Computed values

Compound  Case  Functional  Mean distance to the nearest neighbour [Å]  Height between the outermost atoms [Å]  Distance from a replaced site to the nearest atom of the rest of the film [Å]
RuRh  (10-11) surface slab, ~9 Å slab cut parallel to {20-21} of the hexagonal parent structure, with Co occupying the outermost Rh sites  PBEsol  2.514  8.273  2.468